With dielectric-dependent range-separated hybrid r²SCAN, we obtain for an adatom of H on free-standing monolayer MoS2 (2H) under 4% biaxial tension a most stable charge state for EF at midgap of 1 e, a maximum stable defect charge q_max of 1 e and a lowest stable charge state of 0.00 e.
With r²SCAN+rVV10, we obtain for Ni on Se's site in free-standing monolayer 1T-PtSe2 a most stable charge state for EF at midgap of 0.00 e.